{"formula": "uncovered (111) face of In2O3 in its bixbyite form", "case": "Hf atom (bonded to 3 N and 5 C, and to O of the surface) of intact adsorbed HfCp(NMe2)3, surface concentration Γ = 0.56 nm⁻²", "xc": "r2SCAN+rVV10", "remark": "at best metastable, as a reacted form is lower", "smallest bonded Hf–N distance [Å]": 2.04, "d_max(Hf–N) [Å]": 2.27, "smallest bonded Hf–C distance [Å]": 2.57, "d_max(Hf–C) [Å]": 2.64, "adsorbate–substrate bond distance d(Hf–O) [Å]": 2.20, "z coordinate relative to the highest non-hydrogen atom of the slab without adsorbate [Å]": 1.9}